Computed values

Compound & Space group & Method & Computed band gap E$_g$ [eV] \\
\hline
BaLaMgRuO$_6$ & I-4, No. 82 & HSE06 & 2.46 \\